Computed values

We ran HSE12s on NaB<sub>6</sub>C [Amm2] and found that its CBM effective mass is 0.34 m0.
When a Sn-for-vanadium substitution in tetragonal rutile VO<sub>2</sub> (1 in 8) is calculated with MS-B86bl (remark: doubtful: it includes the strain energy of another functional's geometry), the substitutional energy is 2.73 eV.